- ordered W0.25Mo0.75C (1 0 0) surface (space group Pmn21, No. 31), 5.8 Å thick: hybrid DFT (HSE06) (remark: doubtful: it includes the strain energy of another functional's geometry) surface energy σ 3.88 J/m^2